First-principles data

We ran PET-OMat-S (machine-learned potential) on cubic Nb<sub>3</sub>Rh in Pm-3n, cubic (uniaxial [110] strain of -0.5%) and found that its min. optical phonon freq. at Γ (imag. as negative) is 116.9 1/cm.
We ran AM05 on tetragonal TiPtAu in P4/nmm, tetragonal and found that its enthalpy of formation is -0.73 eV/atom.
When Zn5Se2Te3 in R3m is calculated with Stillinger-Weber (force field), the K<sub>0</sub> is 70 GPa.
When trigonal TaCr<sub>2</sub>SiC<sub>4</sub> in P3m1, trigonal (external pressure of 4.5 GPa) is calculated with DFT-HSE06, the atomic volume is 11.4 Å^3/atom.
When rhombohedral AlB<sub>4</sub>N<sub>4</sub>P in R3m, rhombohedral is calculated with PET-OMat-S (machine-learned potential), the enthalpy of formation is -0.70 eV/atom.
We ran HSE06+BSE on monoclinic K<sub>2</sub>HOCl in P2<sub>1</sub>/m, monoclinic and found that its lowest direct exciton binding energy is 1.326 eV, its optical gap (lowest bright exciton) is 4.186 eV and its RI at 589 nm (incl. excitons) is 1.682.
When open-framework Si (Si24) ((010)-plane biaxial strain: -1%) is calculated with DFT-PBEsol (remark: without LO-TO splitting), the highest optical phonon frequency at Γ is 538 1/cm. Experimentally, unstrained Si (Fd-3m) has a highest zone-centre phonon of 523 cm⁻¹ (298 K, Raman scattering).
We ran DFT-r2SCAN on orthorhombic LaReSi<sub>2</sub> in Cmcm, orthorhombic and found that its ρ is 8.091 g/cm3, its average nearest-neighbor distance is 2.606 angstrom, its lattice parameter a is 4.304 angstrom, its b lattice parameter is 17.50 angstrom, its c-axis length is 4.155 angstrom and its average of the 4 shortest interatomic distances from the Re site is 2.426 angstrom.
When tetragonal V<sub>2</sub>Mn in I4/mmm, tetragonal ((110)-plane biaxial strain: -1%) is calculated with DFT (LDA), the atomic volume is 11.5 Å^3/atom.
When tetragonal ordered Cs<sub>0.5</sub>Rb<sub>0.5</sub>CdP in P4mm, tetragonal (constrained to the CsRbCd<sub>2</sub>As<sub>2</sub> lattice) is calculated with evGW0@PBEsol, the computed band gap is 0.94 eV.
We ran evGW0@PBEsol on rhombohedral SrPdBr<sub>6</sub> in R-3, rhombohedral and found that its computed lowest direct band-gap energy E<sub>dir</sub> is 2.536 eV.
When cubic Cu<sub>3</sub>AsSe<sub>4</sub> in P-43m, cubic (external pressure of 1 GPa) is calculated with DFT-r2SCAN, the DOS within ~0.2 eV of E<sub>F</sub> is 0.351 states/eV per atom.
We ran WC on TiTaZn4 in P4/mmm and found that its DOS within ~0.2 eV of E<sub>F</sub> is 0.473 states/eV per atom.
When tetragonal TiV<sub>2</sub>Mn<sub>3</sub> in P4/mmm, tetragonal is calculated with PBEsol+DMFT, the largest paramagnetic-state d-shell local moment at long times is 0.348 Bohr magnetons, the largest instantaneous d-shell magnetic moment is 2.054 Bohr magnetons and the ratio of the quasiparticle effective mass to the band mass is 1.439.
We ran DFT-PBEsol on monoclinic Rb<sub>2</sub>BaThSe<sub>4</sub> in P2/m, monoclinic and found that its min. optical phonon freq. at Γ (imag. as negative) is 44.07 1/cm, its orientationally averaged electronic relative permittivity ε<sub>r</sub>,∞ is 5.025 and its long-wavelength index of refraction (isotropic average) is 2.242.
When tetragonal AgHg<sub>2</sub>ScSe<sub>4</sub> in I-42m, tetragonal is calculated with CAM-B3LYP, the atomic volume is 29.0 Å^3/atom.
We ran DFT-HSE06 on YCuSnS3 in Ama2 and found that its computed lowest direct band-gap energy E<sub>dir</sub> is 2.336 eV.
When monoclinic ordered Sb<sub>2</sub>Te<sub>2</sub>Se<sub>0.5</sub>S<sub>0.5</sub> in P2/m, monoclinic is calculated with r2SCAN+rVV10, the average of the 6 shortest interatomic distances from the Sb site is 2.970 angstrom.
We ran PET-MAD-S 1.6 (machine-learned potential) on tetragonal Al<sub>3</sub>P<sub>2</sub>N in P-4m2, tetragonal and found that its elastic constant C<sub>44</sub> is 82.67 GPa, its VRH Poisson's ratio is 0.255, its Vickers hardness (empirical model) is 10.06 GPa, its longitudinal wave speed c<sub>L</sub> in a polycrystal is 8.755 km/s, its S-wave velocity of the polycrystalline material is 5.021 km/s and its θ<sub>D</sub> from the mean sound velocity is 653.2 K.
When C15 NbCr<sub>2</sub> is calculated with PET-OMat-S (machine-learned potential) (remark: without LO-TO splitting), the highest optical phonon frequency at Γ is 391 1/cm.
We ran PET-MAD-S 1.6 (machine-learned potential) on orthorhombic SrAu<sub>2</sub>AgGe in Imm2, orthorhombic and found that its atomic volume is 22.2 Å^3/atom.
We ran DFT-HSE06 on tetragonal Ta<sub>5</sub>Cu in P4/mmm, tetragonal and found that its computed band gap is 0.00 eV.
When α-Mg<sub>2</sub>C<sub>3</sub> (+6.75% shear, axes [001] and [010]) is calculated with DFT-r2SCAN, the average nearest-neighbor distance is 1.671 angstrom, the shortest bond length from C to its first coordination sphere is 1.323 angstrom and the maximum first-shell C–neighbour separation r<sub>max</sub> is 1.323 angstrom.
We ran HSEsol on AgCuAl in Fmmm and found that its DOS within ~0.2 eV of E<sub>F</sub> is 0.257 states/eV per atom.
When trigonal ordered Mg<sub>0.5</sub>Hg<sub>0.5</sub>Te in P3m1, trigonal is calculated with DFT-r2SCAN, the min. optical phonon freq. at Γ (imag. as negative) is 27.56 1/cm, the κ<sub>l</sub>,avg (300 K) is 2.198 W/(m·K), the in-plane (⊥ c) lattice thermal conductivity at room temperature is 2.467 W/(m·K), the lattice thermal conductivity parallel to c (300 K) is 1.660 W/(m·K) and the direction-averaged lattice contribution to the thermal conductivity at room temperature with every element isotopically pure is 2.217 W/(m·K).
When orthorhombic LiMg<sub>2</sub>Ir<sub>3</sub>Ni<sub>3</sub>Ga<sub>3</sub> in Imm2, orthorhombic is calculated with PET-OMat-S (machine-learned potential), the arithmetic mean of the Voigt and Reuss shear moduli is 57.11 GPa, the Hill Young's modulus E<sub>H</sub> is 152.2 GPa, the highest Gamma-point phonon wavenumber of the calculated cell is 451.4 1/cm, the mixing enthalpy with respect to F-43m MgIrNiGa and F-43m LiIrNiGa is -2.996 meV/atom, the VRH Poisson's ratio is 0.333 and the longitudinal wave speed c<sub>L</sub> in a polycrystal is 4.646 km/s.
When Mn3SnGe2 in P6/mmm is calculated with DFT-HSE06, the DOS within ~0.2 eV of E<sub>F</sub> is 0.412 states/eV per atom, the spin polarization around the Fermi energy is -12.57 % and the maximum spin magnetic moment on a single atom is 3.303 Bohr magnetons.
When tetragonal LaRhNiGa<sub>2</sub> in I-4m2, tetragonal is calculated with DFT-PBEsol, the bulk resistivity at room temperature is 33.6 μΩ-cm.
When tetragonal ordered Mg<sub>0.8</sub>Zn<sub>0.2</sub>O in I4/m, tetragonal is calculated with DFT-r2SCAN, the electron effective mass m* is 0.35 m₀.
When cubic ordered In<sub>0.75</sub>Al<sub>0.25</sub>Sb in P-43m, cubic is calculated with DFT-PBEsol, the atomic volume is 33.1 Å^3/atom.
When rhombohedral CaCuZnAl in R3m, rhombohedral is calculated with DFT-HSE06, the DOS within ~0.2 eV of E<sub>F</sub> is 0.322 states/eV per atom and the average Fermi velocity is 7.822 10⁵ m/s.
When monoclinic MgBe<sub>2</sub>Se<sub>2</sub>S in Cc, monoclinic is calculated with DFT-PBEsol, the atomic volume is 18.6 Å^3/atom.